With HSE06, we obtain for Ag at an interstitial site in stibnite antimony trisulfide (space group Pnma, no. 62) an Ag–S nearest-neighbour bond length for charge +3 of 2.45 Å, an Ag–S nearest-neighbour bond length for charge +1 of 2.39 Å and an Ag–S nearest-neighbour bond length for charge -1 of 2.50 Å.
Calculations on vacancy-mediated Ti diffusion on the Nb sublattice in body-centered cubic niobium (path: the lowest for long-range travel) with r²SCAN (remark: an unconfirmed saddle) yield a migration barrier E_m of 0.49 eV.
Calculations on Zn on Al's site next to a vacancy of Al in wurtzite AlN (space group P63mc) (in its lowest form at each charge) with HSE06 (remark: the spin is unsure; the pair may not be bound; its two charges lie on unlike sites or axes; not checked against measurements) yield a (-1/-2) charge transition level above the VBM at -1.5% hydrostatic volume change of 2.307 eV, a (-1/-2) charge transition level above the VBM at +1.5% hydrostatic volume change of 2.278 eV, a thermodynamic transition level ε(-1/-2) relative to the valence band maximum under -2% biaxial strain in the (001) plane of 2.590 eV, a thermodynamic transition level ε(-1/-2) relative to the valence band maximum under +2% biaxial strain in the (001) plane of 1.991 eV, a Fermi level above E_V at which the stable charge state changes between -1 and -2, for the lowest-energy defect orientation at -1% strain under uniaxial stress along [100] of 2.340 eV and a Fermi level above E_V at which the stable charge state changes between -1 and -2, for the lowest-energy defect orientation at +1% strain under uniaxial stress along [100] of 2.221 eV.
With r2SCAN+rVV10, we obtain for the reaction Si-O + HF → Si-F + H-O of one molecule with one Si-O bond in a-La₂Si₂O₇ (after reaction, 1.6 Å bond chosen as representative, attacked SiO_4 site, leaving O bound to 1 Si and 2 La at 124° and 134° to the reacting bond) (remark: a learned potential made the glass; other bonds change too; the molecule splits at another bond first) a Bader charge on the attacked Si atom of 3.23 e, a q_Bader(leaving O) of -1.32 e, a Bader effective charge of the F atom originating from the molecule of -0.87 e and an AIM charge on the hydrogen atom being transferred of 0.59 e.
Calculations on the aqueous reaction Ti(OH)₃-OSi(OH)₃ + HCl (Ti–O cleavage, Ti silicate cluster model) (pathway with the new ligand coordinating to the metal first, 3 additional explicit waters, preformed etchant complex at 1 mol/L) with ωB97M-V/SMD//B3LYP-D4 (remark: this method missed its lab check; includes the metal's uptake of water; the metal may hold too few waters; forms with a further bridge, which can be much lower, were left out) yield a relative electronic energy of the pre-reactive complex (separated reactants set to zero) of -111.1 kJ mol⁻¹, a relative electronic energy of intermediate 2 with the bond uncleaved and a new ligand other than water at the metal center (separated reactants = 0) of -79.6 kJ mol⁻¹ and an electronic energy of the post-reaction complex with respect to the separated reactants of -82.9 kJ mol⁻¹.
With PBEsol, we obtain for random vacancies on the Ni sublattice of cubic trinickel aluminide (Ni₃Al) (space group Pm-3m, no. 221) (12.0 per 100 lattice sites, i.e. 16% of the Ni sublattice, ferromagnetic initialization) (remark: any ferromagnetism of this host is weak, and may not be real; a cell changed shape, which a film might not allow) an average magnitude of the atomic magnetic moments of 0.04 μB and a largest absolute magnetic moment on any atom of 0.16 μB.
With r2SCAN with half a core hole, we obtain for an O atom (neighbours Ga at 1.91 Å (which has 5 O), Zn at 2.03 Å (5 O), Zn at 2.06 Å (4 O), In at 2.11 Å (6 O)) in a-In–Ga–Zn–O with cation ratio In:Ga:Zn = 1:4:1 (quenched sample no. 7, free of defects, convolved with a 1 eV broadening function, energies calibrated on the observed peak of ZnO) (remark: not checked against measurements; a learned potential made the glass) a σ_peak (O K-edge absorption, 1st of 3 peaks) of 0.54 Mb, an O K-edge absorption cross section at the 2nd of 3 peaks of 1.29 Mb and an O K-edge absorption cross section at the 3rd of 3 peaks of 1.26 Mb.
With r2SCAN molecular dynamics, we obtain for one impact of a neutral 25 eV Cl atom on (100)-oriented Si slab with a 2×1 reconstruction and every dimer atom singly terminated by F (incident at 0° to the surface normal, trajectory 1.31 Å and 0.63 Å from two Si atoms at 2.5 Å and 3.9 Å below the top respectively, 0 K slab, depth zero at the host's highest atom and increasing inward) (remark: one trajectory, not a mean) a potential energy change at 0.8 fs of -0.12 eV, a potential energy change at 6.2 fs of -0.07 eV, a potential energy change at 11.6 fs of 0.12 eV, a potential energy change at 17 fs of 0.36 eV, a potential energy change at 22.4 fs of 0.35 eV and a potential energy change at 27.9 fs of -0.38 eV.
With r²SCAN, we obtain for an O atom (bonded to 1 Ga and 3 Zn; 2.57 Å from the defect) at an O vacancy with one H 2.5 Å away (charge -1; as H on metal; the missing O was bonded to 1 Ga and 3 Zn; the metals nearest to the vacant site are Ga at 1.6 Å, Zn at 1.6 Å, Zn at 1.7 Å, Zn at 2.5 Å and Ga at 3.2 Å) in amorphous Ga-Zn oxide (Ga:Zn = 1:5) (remark: not checked against measurements; a learned potential made the glass; metals trap two of the electrons, and in HSE06 such forms are almost never as stable as charge +1; without the cell's charged background, about 0.2 eV higher per unit of positive charge; with the core hole its sign may differ) an initial-state oxygen 1s core-electron binding energy minus its mean value in the film without defects of 0.20 eV and an O 1s binding energy shift in the initial-state approximation, relative to the same atom without the defect of 0.02 eV.
With r²SCAN, we obtain for an In atom (bonded to 6 O at 2.05 to 2.56 Å) in In-Ga-O in the amorphous phase (In:Ga at. ratio 2:1) (defect-free quenched configuration #5) (remark: such values missed their lab check, which had only other elements; a learned potential made the glass) a ¹¹⁵In NMR quadrupolar coupling parameter C_Q of 248 MHz and a η (EFG) of 0.77.
With r²SCAN, we obtain for the N-N pair (interstitial N) in Mo (space group Im-3m) (108-site supercell, 3.68 Å apart, sharing 1 host neighbour, each N beside 6 Mo) (remark: not checked against measurements; the interaction reaches far, so further shells and periodic images may matter) a binding energy E_b (positive values indicate an attractive interaction) of 0.316 eV.
With r²SCAN, we obtain for a Zn atom (bonded to 4 O; 3.15 Å from the defect) at interstitial H (charge -1; as H on metal; nearest metals Zn at 1.6 Å, Zn at 1.7 Å, Zn at 2.9 Å, Zn at 3.1 Å and Ga at 3.2 Å) in Ga-Zn-O in the amorphous phase (Ga:Zn at. ratio 1:2) (remark: such values missed their lab check; a learned potential made the glass; usually not the lowest form at this charge; the sign means little, as η is near 1) a ⁶⁷Zn quadrupolar coupling constant C_Q of -15.7 MHz and a η (EFG) of 0.98.
With harmonic transition-state theory on RPBE//rev-vdW-DF2, we obtain for the surface reaction between Zn(C₂H₅)₂* and WCl₆* giving Zn(C₂H₅)₂Cl* and WCl₅* on tungsten (110) (remark: a bond is so stretched that an adsorbate may be little more than its pieces; only an estimate, as no saddle converged) a log10(k_rev/s⁻¹) at 300 °C, per site at unit coverages of -12.4.
Calculations on (1-102)-oriented α-phase Al₂O₃ (initially adsorbate-free) with 2 Br substituted per O removed, at 1.6 O removed per nm² (1.22 nm² surface cell) with r2SCAN+rVV10 (remark: a rebuilt layer, which a real surface needn't reach) yield a vacuum level offset between the modified and unmodified surfaces (modified minus unmodified), referenced to the bulk-like region of the slab of 0.79 eV.
Calculations on an O atom (bonded to 4 In; 2.70 Å from the defect) at interstitial H (charge +1; as a hydroxyl; nearest metals In at 2.6 Å, In at 2.6 Å, In at 2.6 Å, In at 2.7 Å and In at 2.8 Å) in amorphous In2O3 with LAK on r2SCAN geometries (remark: such values missed their lab check; a learned potential made the glass) yield a C_Q (e²qQ/h) of ¹⁷O of 1.60 MHz.
Calculations on interstitial-type O defect near the interface of a monoclinic ZrO₂(001) layer on non-crystalline SiO₂ (3.6 Å into the monoclinic ZrO2 from interface 1, bonded to 1 O + 3 Zr at charge +2, bonded to 3 Zr at charge -2) with TASK (remark: one site in one model; includes a wider rearrangement of the stack; the defect moves or rebonds away from this site; its depth differs with its charge; the same calculation in HSE06 missed its lab check) yield an ε(0/-2) − E_VBM (monoclinic ZrO₂) of 1.14 eV.
Calculations on the defect pair of copper and off-center sulfur, each replacing one aluminum atom, in cubic aluminum (Al) (space group Fm-3m, no. 225) (108 atoms in the defect-free supercell) with RPBE on rescaled r2SCAN geometries (remark: not checked against measurements; may include binding to the vacancy beside S; may not be converged with the k-mesh; only an order of magnitude, with no vibrational entropy) yield a common logarithm of the equilibrium pair formation constant at 100 °C (pairs over the product of unbound solutes, each normalised per host atom, at infinite dilution) of 1.5 and a common logarithm of the equilibrium pair formation constant at 400 °C (pairs over the product of unbound solutes, each normalised per host atom, at infinite dilution) of 1.3.
With ωB97M-V//ωB97X-D3(BJ), we obtain for the gas-phase dissociation W(C2Me2)(CO)5 → W(CO)5 + MeC≡CMe (C2Me2: 2-butyne) (remark: not checked against measurements) a BDE(0 K) of 1.39 eV.
With G0W0@ωB97X-D3(BJ)//ωB97X-D3(BJ), we obtain for gaseous Mg(iPr-amd)2 (name: bis(N,N'-diisopropylacetamidinato)magnesium) (remark: not checked against measurements) a binding energy of occupied level 26 counted down from the HOMO, degenerate levels counted once of 28.5 eV.
With PBEsol on HSE06 geometries, we obtain for a substitutional Hf impurity at the Si site paired with a substitutional Hf impurity at the Si site in beta-silicon nitride (charge -1, spin 1/2, about C1 symmetry, nucleus: Si with 4 N at 1.68 to 1.75 Å, 3.0 Å from the atom with the most spin) (remark: the isotropic part lacks core polarization) an isotropic hyperfine interaction with the ²⁹Si nucleus of -6.18 MHz and a ²⁹Si anisotropic HFCC A_aniso (A∥ = A_iso + 2A_aniso) of -3.38 MHz.
With r2SCAN+rVV10, we obtain for the reaction Si(Me2amd)2* + H(Me2amd)(g) → Si(Me2amd)3* + H* (on O) (Me2amd = N,N'-dimethylacetamidinate) at a top Si atom (originally bonded to 4 O) on amorphous SiO2 with 1.4 free OH per nm² (1.45 nm² cell) (remark: not checked against measurements; a state may be metastable; another Si also takes a fifth neighbour, which the equation doesn't show; one patch of a glass that a learned potential made; the site is in a strained three-membered ring; the surface is metastable, as it has a lower form) a ΔE of ligand uptake of 0.21 eV.
With optB88-vdW on rev-vdW-DF2 geometries, we obtain for an ordered monolayer of the phosphonic acid C8H19O3P (R-PO(OH)2 → RPO3H* + ½ H2, R = octyl) on bare WC(0001), ending in W (surface density 3.42 molecules per nm², 1 in each cell) (remark: this kind of calculation missed its lab check; such changes were mostly too negative; noisy by about 0.05 eV) a coating-induced work function change of -2.51 eV.
Calculations on wurtzite-structure ZnS with 50% of its cation sites occupied by Cd (zero pressure, one Zn₂₄Cd₂₄S₄₈ SQS) with HSE06 (remark: this method missed its lab check) yield a calculated electronic band gap (counting any defect levels) of 2.62 eV.
Calculations on gaseous SnH3(hmds) (name: (bis(trimethylsilyl)amido)trihydridotin) with r2SCAN-D4//ωB97X-D3(BJ) (remark: not checked against measurements) yield an ionization energy without geometry relaxation of 8.05 eV, an adiabatic ionization energy of 7.64 eV, an adiabatic electron affinity of 0.31 eV and an anion VDE of 1.93 eV.